LaInTe2 (R3m, no. 160) ([11-20] axis strained uniaxially by -1%) was studied in PBEsol, where its mean atomic volume equals 35.7 Å^3/atom.
Within GFN1-xTB (tight binding), ordered W0.5Mo0.5Se2 (Cm, no. 8) (pressurized to 4 GPa) is found to have a mean atomic volume of 18.0 Å^3/atom.
Within PET-MAD-S 1.6 (machine-learned potential), La2TeSeF2 (Amm2, no. 38) is found to have a mean atomic volume of 22.8 Å^3/atom.
Within PBEsol, Nb4Ru3Mo2 (P-3m1, no. 164) (remark: without LO-TO splitting) is found to have a highest-frequency Γ mode without LO–TO splitting of 234 cm⁻¹.
Within r2SCAN+rVV10, Ta2RuNiSn2 (I-42d, no. 122) is found to have an effective mass of electrons of 0.65 m_e.
MnSeF (P3m1, no. 156) was studied in r2SCAN+rVV10, where its minimum optical phonon frequency ω_min at the Γ point (imaginary modes negative) equals 151.6 cm⁻¹.
Ta5Cr (P4/mmm, no. 123) was studied in r2SCAN (remark: without LO-TO splitting), where its highest-frequency Γ mode without LO–TO splitting equals 228 cm⁻¹.
Sc4Al3N7 (R3m, no. 160) was studied in BEEF-vdW, where its direction-averaged hole mass mh (harmonic mean) equals 0.455 m_e.
Within SevenNet-0 (machine-learned potential), hexagonal WC ([0001] axis strained uniaxially by +0.8%) is found to have a minimum optical phonon frequency ω_min at the Γ point (imaginary modes negative) of 393.4 cm⁻¹.
MoRu3 (P63/mmc) was studied in r2SCAN (remark: without LO-TO splitting), where its highest-frequency Γ mode without LO–TO splitting equals 236 cm⁻¹.
Within PBEsol, Ag ([111] axis strained uniaxially by +1.6%) is found to have a ρ0λ within the basal plane of 8.380 10⁻¹⁶ Ω m², a ρλ product along [001] of 8.494 10⁻¹⁶ Ω m², an energy difference ΔE with respect to the unstrained lattice of 1.697 meV/atom and an applied uniaxial stress (σ > 0 for tension) of 2.305 GPa.
Within HSE06, GaP (P-6m2, no. 187) (remark: doubtful: it includes the strain energy of another functional's geometry) is found to have a formation enthalpy of 0.16 eV/atom. In experiments on GaP (zincblende, F-43m), the formation enthalpy is -100.2 kJ/mol (298 K).
Within HSE06, ordered KCuSe0.25S0.75 (Imm2, no. 44) (ε_biax = +2.4% in the (010) plane, all other strains zero) (remark: without LO-TO splitting) is found to have a highest-frequency Γ mode without LO–TO splitting of 266 cm⁻¹.
MgYAu2Cd2 (P-3m1, no. 164) was studied in HSE06 (remark: without LO-TO splitting), where its highest-frequency Γ mode without LO–TO splitting equals 227 cm⁻¹.
Within optB88-vdW, InZrCu4 (F-43m, no. 216) is found to have an average DOS within approximately ±0.2 eV of the Fermi level of 0.679 states/eV per atom.
MgCd5S6 (P3m1, no. 156) was studied in r2SCAN (remark: without LO-TO splitting), where its highest-frequency Γ mode without LO–TO splitting equals 369 cm⁻¹.
Within SCAN+rVV10, LaTaN2Se (P4mm, no. 99) is found to have a formation enthalpy of -1.62 eV/atom.
ordered Ga0.5Al0.5N (Pmn21, no. 31) was studied in rMGGAC (remark: doubtful: the run may have ended in a false, metastable or unconverged electronic or spin state), where its theoretical energy band gap equals 3.78 eV.
AlPOSe3 (P1, no. 1) was studied in PBEsol (remark: doubtful), where its effective mass of electrons equals 1.09 m_e.
CsAgCl2 (P4/nmm) was studied in LDA+SOC (remark: doubtful: it includes the strain energy of another functional's geometry), where its formation enthalpy equals -1.34 eV/atom.
Within HISS, SnHfO4 (Pmmm, no. 47) is found to have a minimum optical phonon frequency ω_min at the Γ point (imaginary modes negative) of 68.44 cm⁻¹.
Within PBEsol, ZnSc2Hf (P4/mmm, no. 123) is found to have a formation enthalpy of -0.18 eV/atom.
Within PBEsol, ordered SrMgSi0.5Ge0.5 (P4mm, no. 99) is found to have a minimum optical phonon frequency ω_min at the Γ point (imaginary modes negative) of 95.82 cm⁻¹.
Within rVV10, Ga4Al4TeSe7 (P3m1) (remark: without LO-TO splitting) is found to have a highest-frequency Γ mode without LO–TO splitting of 434 cm⁻¹.